DFT results

[r2SCAN] monoclinic ordered Hf0.5Zr0.5SeTe in P2/m, #10, 2D slab, 1 ML: density of states within about 0.2 eV of the Fermi energy = 0.107 states/eV per atom